DFT (PBEsol) run on La7YO12 [Pm], -1.6% biaxial strain in the (001) plane finished: total energy per atom referenced to zero strain = 5.635 meV/atom, average in-plane normal stress (+ tensile, − compressive) = -3.681 GPa
r²SCAN+D3(BJ) run on Mo3S4Te2 [P3m1], (0001) in-plane biaxial strain of -3% finished: total energy per atom referenced to zero strain = 30.25 meV/atom, average in-plane normal stress (+ tensile, − compressive) = -8.056 GPa
DFT (r2SCAN) run on TiCr2 [Fd-3m], +1.2% uniaxial deformation along [111] finished: total energy per atom referenced to zero strain = 1.255 meV/atom, uniaxial stress (+ tensile, − compressive) = 2.681 GPa
MACE-MPA-0 (machine-learned potential) run on Al2SSe2 [Cc], uniaxially strained by +1% along [001], zero transverse strain finished: total energy per atom referenced to zero strain = 0.581 meV/atom, uniaxial stress (+ tensile, − compressive) = 0.749 GPa